Simulation summary

r2SCAN predicts that cubic Au4InPd7 (P-43m) has an electronic DOS in a window of about ±0.4 eV centered on the Fermi energy of 1.071 states/eV per atom and an ω_max(Γ) of the simulation cell of 190.6 1/cm. PBEsol predicts that tetragonal VAu (P4/mmm) has an electronic DOS in a window of about ±0.4 eV centered on the Fermi energy of 1.188 states/eV per atom and an ω_max(Γ) of the simulation cell of 235.9 1/cm. WC predicts that orthorhombic Pt2Rh3Au4 (Fmm2) (remark: doubtful) has an electronic DOS in a window of about ±0.4 eV centered on the Fermi energy of 1.339 states/eV per atom. PBEsol gives tetragonal ScZrGe2As2 (P4mm) an electronic DOS in a window of about ±0.4 eV centered on the Fermi energy of 0.509 states/eV per atom.